LiCuS (P-42m, tetragonal) / PBE / hole mass (harmonic mean over directions): 0.376 m_e / shear modulus (Hill average): 33.73 GPa / Young's modulus (Hill average): 86.40 GPa / highest zone-centre vibration of the computed cell: 432.2 cm⁻¹ / energy relative to the F-43m order: 17.75 meV/atom
L12 PdCu3 (Pm-3m, cubic), -4.5% biaxial strain in the (001) plane / PBEsol / density: 10.45 g/cm³ / mean distance to the nearest neighbour: 2.469 Å / shortest distance from Pd to its first shell of neighbours: 2.469 Å / longest distance from Pd to its first shell of neighbours: 2.607 Å / strain normal to the (001) plane: 5.946 %
Pb2Si3CGe4 (R3m, rhombohedral) / AM05 / computed band gap: 0.00 eV
ordered Sn0.2Ge0.1Si0.7 (Imm2, orthorhombic) / PET-MAD-S 1.6 (machine-learned potential) / elastic Debye temperature: 397.1 K
AlB2-type TaB2 (P6/mmm, hexagonal) / PBEsol / elastic constant C13: 210.0 GPa / elastic constant C33: 485.0 GPa / elastic constant C44: 227.4 GPa / Poisson's ratio (Hill average): 0.230 / longitudinal speed of sound in a polycrystal: 6.961 km/s / transverse speed of sound in a polycrystal: 4.121 km/s
defect chalcopyrite HgGa2Se4 (I-4), +2% biaxial strain in the (001) plane / PBEsol / mean electron effective mass: 0.10 m_e
Bi2Te3, 2D form / HSE06 / computed band gap: 1.45 eV
Ni2HgSn (P6mm, hexagonal) / PBE / density of states within about 0.4 eV of the Fermi level: 0.638 states/eV per atom